{"compound": "Al₂B₂P₃N", "space_group": "P3m1", "method": "PET-OMAD-S (machine-learned potential)", "bulk elastic modulus [GPa]": 133}
{"compound": "Ti₃TaCd₂C₂", "space_group": "P3m1", "method": "r²SCAN", "ΔH_f [eV per atom]": -0.61}